Computed values

compound	space group	system	method	remark	result	experiment
RuAlSi14N32	P1	-	DFT (r2SCAN)	-	maximum magnetic moment on an individual atom 1.34 μ_B; magnetization 0.00 T; ferromagnetic stabilization energy relative to the lowest competing magnetic order -5 meV per magnetic atom	-
Ru3LaB2	P6/mmm	-	DFT (r2SCAN)	-	theoretical density 9.46 g/cm³; energy above the convex hull of competing phases 50 meV/atom; atomization energy per atom 6.31 eV per atom; density of states at the Fermi level 0.62 per eV per atom	-
Al5Cu2Mn9	P4mm	-	DFT (r2SCAN)	-	mean atomic volume 13.3 Å3/atom	-
TiZr2O6	P4_2/mnm	-	DFT (r2SCAN)	-	stabilisation energy of the self-trapped hole relative to the delocalised hole 0.32 eV; separation between the STH level and the top of the valence band 1.42 eV	-
ZnCdAsCl	Pna2_1	-	DFT (r2SCAN)	-	incompressibility 35 GPa	-
MgB3N	Immm	-	DFT (r2SCAN)	-	total magnetic moment per atom 0.00 Bohr magnetons per atom	-
ThCs2Cl4F2(110) surface	C2/m	-	r2SCAN+rVV10	-	VBM depth below vacuum 6.98 eV	-
cubic Laves phase W2Hf(210) surface	-	-	DFT (r2SCAN)	-	surface energy 3.41 J/m^2	-
Ga4Co12Fe14Cs	P4/mmm	-	DFT (r2SCAN)	the magnetic order is undecided	total magnetic moment per atom 2.06 Bohr magnetons per atom	-
BeSiN2	Pbam	-	DFT (r2SCAN)	-	incompressibility 239 GPa	-
Cd15Na2Si8O32	P-1	-	DFT (r2SCAN)	-	mean atomic volume 13.2 Å3/atom	-
MoNb6TiO20	Pm	-	hybrid DFT (HSE06)	-	calculated electronic band gap 2.90 eV	-
CaTa2O6	Pnma	-	hybrid DFT (HSE06)	-	enthalpy of formation -3.12 eV per atom	-
Rh2Rb3I9	P6_3/mmc	start: r²SCAN	GW (G₀W₀@r2SCAN)	-	calculated electronic band gap 2.39 eV	-
C14 Laves phase Au2K	P6_3/mmc	-	the RPA on formation and cohesion (on r2SCAN's orbitals)	-	random-phase-approximation (RPA) formation energy -0.26 eV per atom	-
ordered Hg2TiTe1.5S0.5	P-3m1	-	DFT (r2SCAN)	-	mean atomic volume 28.2 Å3/atom	-
ordered Ba0.5Sr1.5TiGeO6(101) surface	P4/mmm	another cut of the same face	DFT (r2SCAN)	may be polar	surface energy 1.43 J/m^2	-
K3AgMg4(AsO4)2(PO4)2·4H2O	P1	-	hybrid DFT (HSE06)	-	mean atomic volume 11.5 Å3/atom	-
MnTa48Si15	P1	-	DFT (r2SCAN)	-	incompressibility 219 GPa	-
BiAs3O9	P-3m1	-	DFT (r2SCAN)	-	elastic shear modulus 63 GPa; elastic modulus 163 GPa	-
GaSi3C3N	Cm	-	DFT (r2SCAN)	-	total magnetic moment per atom 0.00 Bohr magnetons per atom	-
Pt31GeS32	Amm2	-	r2SCANh	-	calculated SOC-corrected band gap 1.01 eV; theoretical density 9.96 g/cm³; energy above the convex hull of competing phases 16 meV/atom	-
ThYLa22OTe46	P1	-	DFT (r2SCAN)	-	theoretical density 6.65 g/cm³; energy above the convex hull of competing phases 49 meV/atom; atomization energy per atom 4.51 eV per atom; density of states at the Fermi level 0.11 per eV per atom	-
VB2	I4_1/amd	-	DFT (r2SCAN)	-	incompressibility 300 GPa	VB2 (P6/mmm): bulk modulus 322 GPa